{"formula": "TaNbTe4", "sg": "R3m", "xc": "optB86b-vdW", "DOS near EF (about ±0.2 eV) [states/eV per atom]": 0.733}
{"formula": "Al3S4", "sg": "C2/m", "case": "on the lattice of Sc3S4", "xc": "r2SCAN meta-GGA", "DOS near EF (about ±0.2 eV) [states/eV per atom]": 0.201}
{"formula": "Nb2TaMo6", "sg": "C2/m", "case": "-4.5% uniaxial strain along [100]", "xc": "AM05", "DOS near EF (about ±0.2 eV) [states/eV per atom]": 0.521}
{"formula": "NiRu2Cu5", "sg": "Pmmm", "xc": "r2SCAN meta-GGA", "DOS near EF (about ±0.2 eV) [states/eV per atom]": 0.841}